DFT results

We ran RPBE on B at the coincidence interface of Ru(0001) with TiN(001) (one solute atom per 1.01 nm², matched at 16:11 surface cells, rotated by 4.3°, TiN strained by 3.1% and -0.2%) (remark: not checked against measurements; an idealized interface, with no sites tried inside the TiN) and found that its segregation energy from an interstitial site in bulk Ru (negative if bound) (most stable site) is -1.49 eV.